Computed values

When Rh in place of one Pd atom 2.3 Å below the Pd(111) surface is calculated with BEEF-vdW on rescaled rev-vdW-DF2 geometries (remark: the same calculation in rev-vdW-DF2 missed its lab check on pure metals), the reaction energy ΔE for host + Rh(s) → Rh-substituted host + Pd(s) is 0.30 eV and the solute segregation energy (zero at the corresponding site 4.5 Å deep, negative where this site is more stable) is 0.01 eV.
We ran transition-state theory on RPBE//r2SCAN+rVV10 on the reaction O-AlMe(OiPr)* + H2O → O-Al(OH)(OiPr)* + CH4 (co-reactant's ligand exchange; following O-H* + AlMe2(OiPr) → O-AlMe(OiPr)* + CH4; the grafted Al is bonded to two O and one OH of the surface) on hydroxylated monoclinic ZrO2(001), with 7.5 bridging OH per nm² (1.07 nm² cell) (remark: r2SCAN+rVV10 missed its lab check on barriers) and found that its base-10 logarithm of the forward reaction rate (s⁻¹ per vacant site) for the gaseous reactant at 1 Torr and 200 °C is -5.1, its base-10 logarithm of the forward reaction rate (s⁻¹ per vacant site) for the gaseous reactant at 1 Torr and 300 °C is -4.0, its base-10 logarithm of the forward reaction rate (s⁻¹ per vacant site) for the gaseous reactant at 1 Torr and 400 °C is -3.2, its log_10 k(100 °C) for barrier crossing by the adsorbed reactant (k in s⁻¹) is 1.9 and its log_10 k(200 °C) for barrier crossing by the adsorbed reactant (k in s⁻¹) is 4.1.